Simulation summary

| formula | symmetry | system | theory | remark | surface energy [J/m2] |
|---|---|---|---|---|---|
| Cr1 Cu3 Pd3 | P63/m | (0001) surface, film thickness 8.8 Å | r2SCAN meta-GGA | not the ground state | 1.46 |
| Cu2 Ti1 | P6/mmm | (10-10) surface, film thickness 3.6 Å | DFT (PBEsol) | - | 2.34 |
| Co3Ni | R-3m | (11-20) surface, 6.1 Å film | r2SCAN meta-GGA | - | 2.56 |
| Co1 Te1 Y3 | P21/m | (010) surface, film thickness 3.9 Å | PET-OMat-S (machine-learned potential) | - | 0.91 |
| Co3 Hf2 Zr1 | P4/mmm | (110) surface, film thickness 6.6 Å | PET-OMat-S (machine-learned potential) | - | 1.54 |
| Pd2 Pt1 Zr1 | Cmcm | (001) surface, film thickness 4.6 Å | PET-MAD-S 1.6 (machine-learned potential) | - | 1.75 |
| Ga2 O7 Si2 | C2/m | (110) surface, film thickness 14.5 Å | HSE06 hybrid DFT | - | 0.53 |
| Co4 Ge6 Mg1 | I-42m | (100) surface, film thickness 9.1 Å | r2SCAN meta-GGA | - | 1.74 |
| Ag5 Cu1 | P-3m1 | (10-10) surface, film thickness 12.3 Å | DFT (PBEsol) | - | 1.12 |
| MoPt2Ag | P4/mmm | (110) surface, 3.9 Å film | EAM (force field) | - | 2.02 |
| Fe2 Mn1 Ni2 | R-3m | (0001) surface, film thickness 12.0 Å | r2SCAN meta-GGA | - | 2.35 |
| Hg1 K1 Te1 Tl1 | F-43m | (110) surface, film thickness 5.7 Å | vdW-DF-cx | doubtful: it includes the strain energy of another functional's geometry | 0.40 |
| Co2N (dicobalt nitride) | P-31m | (11-20) surface, film thickness 9.3 Å | PET-OMat-S (machine-learned potential) | - | 1.59 |
| Ge2 La1 Ni2 Zr1 | P-3m1 | (11-20) surface, film thickness 4.2 Å | DFT (PBEsol) | - | 1.67 |
| tetragonal yttrium oxide chloride | P4/nmm | (100) surface, film thickness 9.7 Å | optB88-vdW | doubtful: it includes the strain energy of another functional's geometry | 1.03 |
| Lu1 Po2 Tl1 | R-3m | (11-20) surface, film thickness 8.8 Å | PET-MAD-S 1.6 (machine-learned potential) | - | 0.44 |
| Al3 As2 In1 P2 | Cm | (010) surface, film thickness 4.0 Å | r2SCAN meta-GGA | - | 0.68 |
| C3 Hf2 V1 | I4/mmm | (110) surface, film thickness 9.0 Å | r2SCAN+SOC | doubtful: it includes the strain energy of another functional's geometry | 1.40 |
| Cd1 H1 K2 Sb1 | P21/m | (100) surface, film thickness 14.1 Å | HSE06 hybrid DFT | - | 0.14 |
| Co5 Rh2 | R-3m | (11-20) surface, film thickness 6.4 Å | r2SCAN meta-GGA | - | 2.35 |
| As1 In3 S1 Se2 | Pmn21 | (100) surface, film thickness 6.2 Å | BEEF-vdW | doubtful: it includes the strain energy of another functional's geometry | 0.41 |
| La1 Ni1 Si2 | R-3m | (11-20) surface, film thickness 5.9 Å | AM05 | doubtful: it includes the strain energy of another functional's geometry | 1.47 |
| cupric molybdate-III | P-1 | (001) surface, film thickness 5.8 Å | DFT (PBEsol) | not the ground state | 0.28 |
| Al5 Ni2 Ta1 Ti2 | P4/mbm | (100) surface, film thickness 4.3 Å | DFT (PBEsol) | - | 1.97 |
| Hf1 Mg1 Sc2 | P4/mmm | (110) surface, film thickness 6.8 Å | r2SCAN+SOC | doubtful: it includes the strain energy of another functional's geometry | 1.34 |
| Ge1 Ni3 Pd1 Si1 | P3m1 | (11-20) surface, film thickness 4.0 Å | r2SCAN+rVV10 | doubtful: it includes the strain energy of another functional's geometry | 1.91 |
| Ni1 Si2 Zr1 | Cmcm | (001) surface, film thickness 7.6 Å | DFT-LDA | doubtful: it includes the strain energy of another functional's geometry | 1.84 |
| Mg5 Y1 | P4/mmm | (101) surface, film thickness 13.3 Å | DFT (PBEsol) | - | 0.93 |
| α-BaCu2S2 | - | (001) surface, film thickness 15.3 Å | DFT-LDA | doubtful: it includes the strain energy of another functional's geometry | 1.05 |
| Co2 Sc3 Zr2 | C2/m | (001) surface, film thickness 14.9 Å | DFT (PBEsol) | - | 1.55 |
| Ni2 Si2 Zr1 | I4/mmm | (100) surface, film thickness 9.3 Å | r2SCAN+rVV10 | - | 2.66 |
| OII-hafnium(IV) oxide | - | (010) surface, film thickness 4.9 Å | r2SCAN+rVV10 | - | 1.40 |